formula	symmetry	case	theory	calculated widest band gap in the vicinity of the Fermi level [eV]	calculated gap between the highest occupied and lowest unoccupied levels [eV]
ZrHf3O8	No. 121	Bi at the Zr position, 1/5 substitution	optB86b-vdW	3.099	0.100